Computed values

Compound & Space group & Case & Functional & a-axis length [Å] & Unit-cell parameter c [Å] & avg. dopant–NN distance (4 neighbors) [Å] & per-atom volume change ΔV/V_0 [%] \\
\hline
ZrSiC2 & P3m1 & Ga(Si) defect (site 2 of 2), substitution level 1/8 & r2SCAN & 3.336 & 11.24 & 2.109 & 1.448 \\